DFT results

* third transition state for Ga–P bond cleavage in Ga(OH)2(H2O)-PH2 (GaP cluster model) by HF in water, 6 further explicit waters, etchant at 1 mol/L, a path on which the metal first binds the new group; at this point: Ga-P breaks: B3LYP-D4/C-PCM Ga-P distance (bond to the leaving group) 3.003 Å, magnitude of the imaginary frequency 59 cm-1
* otherwise bare Si(001)-2×1 surface with a full top layer of Ge atoms, reaction Si (adatom) + Ge (top layer) → Si (top layer) + Ge (adatom) (an adatom's exchange into the top layer), cell cross-section 2.36 nm² parallel to the surface: r2SCAN+rVV10 zero-point correction to the activation barrier -0.01 eV, zero-point correction to the reaction energy 0.00 eV
* magnesium substituting for aluminum at the 180-degree domain wall on (10-10) in wurtzite AlN, zigzag wall with the IDB* structure, biaxial strain ⊥ c = +4%, q = -1, wall area 94 Å²/defect, wall planarity enforced during motion: HSE06 on r2SCAN+rVV10 geometries (remark: not checked against measurements) barrier for the same area of wall without the defect 1.975 eV
* polar orthorhombic (Pca21) Hf0.5Zr0.5O2 with Ce on 6.25% of the cation sites, (001) film at -2% biaxial strain, one quasi-random Hf15Zr15Ce2O64 cell, uniform polarization reversal with the polar and spacer layers swapping roles: DFT (LDA) (remark: not checked against measurements) switching barrier 40.0 meV per formula unit, energy of the reversed state relative to the start, with the dopants left in place -0.5 meV per formula unit, spontaneous polarization (half the charge switched along c) 58.4 μC/cm²
* beta-silicon nitride, complex of C at the Si position and H in an interstitial position, net charge -1 e: DFT (r2SCAN) Bader charge of N (mean over 2 atoms 5.2 Å from the defect's centre) -2.32 e, Bader charge of N (one atom 5.5 Å from the defect's centre) -2.32 e
* monoclinic gallium oxide, interstitial Ni (Ni_i) diffusion, path: the lowest for long-range travel along one line, charge +1: DFT (r2SCAN) (remark: not checked against measurements) migration barrier 0.08 eV
* gaseous Ge(CF3), name: (trifluoromethyl)germanium: ωB97X-D3(BJ) Hirshfeld charge on the Ge atom 0.24 e, Hirshfeld charge on the trifluoromethyl ligand -0.24 e, Hirshfeld spin population on the Ge atom 0.92, Hirshfeld spin population on the trifluoromethyl ligand 0.08
* pre-reaction complex of the gas-phase protolysis MoO2F2 + CH3OH → MoO2(CH3O)F + HF, 2S+1 = 1: ωB97X-D3(BJ) H-F distance (bond that the reaction forms) 2.33 Å, H-F Mayer bond order (bond that the reaction forms) 0.00
* cobalt aluminide (Pm-3m), freestanding 2.99 nm (110) film, conduction along [1-10] at 300 K, 15 atomic planes thick: DFT-PBEsol (remark: not checked against measurements) ballistic conductance per width 14.3 G₀/nm, ballistic conductance per cross-sectional area 0.371 ×10¹⁵ S/m², ratio to the bulk's ballistic conductance per area 0.851, ratio to the bulk's conductivity (at the same constant relaxation time) 0.706
* Si(100)-(2×1), with one H on each dimer atom, etch step (*Ge)2(*SiH)SiH + H2O2(g) → (*Ge)(*SiH)SiH(OH) + *Ge(OH) (H2O2 breaking the Si-Ge back bond; Ge in place of two of the site's Si neighbours), 1.18 nm² cell: r2SCAN+rVV10 (remark: this method missed its lab check on barriers; a lower path may exist; a structure isn't fully relaxed) activation barrier (from the adsorbed state) 0.94 eV, transition-state energy (relative to the separated reactants) 0.64 eV, reverse barrier 4.13 eV, overall barrier (largest rise from any state to a later one) 0.94 eV
* a-InGaZnO4 model prepared by cooling at 3 K/ps, In atom (with a share of the trapped electrons; neighbours O at 2.10, 2.21, 2.22 and 2.24 Å; nearest metal In at 2.80 Å; 4.08 Å from the defect) at interstitial H (charge -1; as a hydroxyl; nearest metals Ga at 2.4 Å, Ga at 2.5 Å, Zn at 2.5 Å, Ga at 2.6 Å and In at 2.7 Å): DFT (r2SCAN) (remark: not checked against measurements; a learned potential made the glass; metals trap two of the electrons, and in HSE06 such forms are almost never as stable as charge +1; includes a lasting rearrangement of the glass; without the cell's charged background, about 0.2 eV higher per unit of positive charge; with the core hole its sign may differ) initial-state In 1s binding-energy shift (relative to its element's mean in the defect-free film) 0.39 eV, initial-state In 1s binding-energy shift (relative to the same atom without the defect) 0.14 eV
* isolated Ga adatom on an unsupported GaSe monolayer: dielectric-dependent range-separated hybrid r2SCAN most stable charge with Fermi level in mid gap 1 e, highest stable charge 1 e, lowest stable charge -1 e
* Si-terminated fluorite NiSi2(111) / 7 atomic planes of Ta-terminated rock-salt TaN(111) / Si-terminated fluorite NiSi2(111) junction, written from the bottom layer up, lattice-matched with 3:4:3 surface cells, strains up to 3%, close-packed rows misoriented by 30° at the lower interface and 30° at the upper, upper lead in the same crystal orientation as the lower: DFT (r2SCAN) (remark: this method missed its lab check; an idealized interface) work of adhesion (between the TaN and the upper NiSi2) 3.42 J/m²
* SiCl⁺ + F + 2e⁻ channel in electron ionization of gaseous SiFCl: CCSD(T)//ωB97X-D3(BJ) (remark: not checked against measurements) thermochemical threshold energy at 0 K 13.64 eV
* CHNH adsorbate on Co(0001): r2SCAN+rVV10//rev-vdW-DF2 (remark: the same calculation in rev-vdW-DF2 missed its lab check) formation energy (against CH4(g), NH3(g) and H2(g)) 1.25 eV
* wz-GaN:Sr,Sn with 12.5% Sr and 12.5% Sn as percentages of all cation sites, 0 GPa, Ga36Sr6Sn6N48 quasirandom supercell, single configuration: hybrid DFT (HSE06) (remark: not checked against measurements) static permittivity perpendicular to c (at fixed strain) 10.86, static permittivity along c (at fixed strain) 11.95
* parallel-stacked ZrS2 (top)/GaSe (bottom) bilayer in the AbbA BcA configuration, stacking listed bottom to top, anions in uppercase, layers strained to a common in-plane lattice constant: rev-vdW-DF2 (remark: not checked against measurements) valence band maximum relative to the vacuum above -6.046 eV, conduction band minimum relative to the vacuum above -5.426 eV
* AlMe3 adsorbed on TiN(111), with a full layer of F in the places of the next N, molecularly adsorbed at 1.08 per nm²: vdW-DF2 (remark: not checked against measurements; an idealized termination) adsorption energy (against half a free Al2Me6 molecule) -0.26 eV
* nickel disilicide (Fm-3m), free-standing [110] nanowire (d = 1.02 nm), 24 atoms/cell, cell formula Ni8Si16: PBEsol on rescaled r2SCAN geometries (remark: this method missed its lab check on elements' work functions) work function 4.77 eV
* Al-doped, O-deficient tetragonal HfO2 (P42/nmc) with Al on 6.25% of cation sites and compensating vacancies on 1.56% of O sites, polar-phase (001) in-plane lattice, ε∥ = 0%, this phase in its lowest-energy epitaxial orientation, single quasirandom Hf30Al2O63 supercell: DFT (LDA) (remark: the same calculation in r2SCAN+rVV10 missed its lab check; the tetragonal cell is distorted, and is tetragonal only on average) mean static permittivity (at fixed strain) 28.1, static permittivity normal to the film (at fixed strain, with its fourfold axis in the film's plane) 32.2, lowest principal static permittivity (at fixed strain) 20.6, middle principal static permittivity (at fixed strain) 30.5, highest principal static permittivity (at fixed strain) 33.2
* gaseous GeMe3(SMe)⁺, doublet, cation of: (methanethiolato)trimethylgermane: ωB97X-D3(BJ) zero-point energy 4.065 eV
* Lu-substituted wurtzite AlN (33.3% cation-site substitution), 0 GPa, Al32Lu16N48 quasirandom supercell, single configuration: DFT-PBEsol (remark: not checked against measurements) lattice constant a 3.317 Å, lattice constant c 5.102 Å
* bond scission in SiHF* yielding SiH* + F* on TiSi2(111) (Strukturbericht C54, Si-terminated, 17.6 preadsorbed Si* per nm²), 1.36 nm² of surface per periodic cell: rev-vdW-DF2 (remark: this method missed its lab check on clean surfaces' barriers; the layer has a lower arrangement that the search missed; the surface itself rearranges; the layer rearranges into a lower form than its reference; the search may have missed a lower arrangement of the layer) energy of the transition state less that on the clean surface, both relative to the gas -0.02 eV
* a-InZnO (In:Zn = 1:5), interstitial H (charge 0; as H on metal; nearest metals Zn at 1.7 Å, Zn at 2.2 Å, Zn at 2.6 Å, In at 2.6 Å and Zn at 2.6 Å): HSE06 on r2SCAN geometries (remark: not checked against measurements; a learned potential made the glass; this form is never the stable one in HSE06) standard deviation of the whole ESR pattern from In, Ga and H hyperfine splittings 20.2 mT, standard deviation of the whole ESR pattern from In, Ga and H hyperfine splittings (without the nucleus that adds most) 9.7 mT, participation ratio of the spin (as a share of a cell of about 150 atoms) 0.039